Simulation summary

crystal	symmetry	method	result
Li2AgCaF8	C2/m, No. 12	r2SCAN meta-GGA	me* along a 2.0 m_e
Cr3SCl7	P3m1, No. 156	r²SCAN+U+rVV10	principal EFG component Vzz at the Cr site -0.63 ×10²¹ V/m²; η of the EFG at Cr 0.14; Cr NQCC (absolute value) 2.30 MHz; highest nuclear quadrupole resonance frequency of chromium 1.15 MHz; principal EFG component Vzz at the S site -3.95 ×10²¹ V/m²; η of the EFG at S 0.00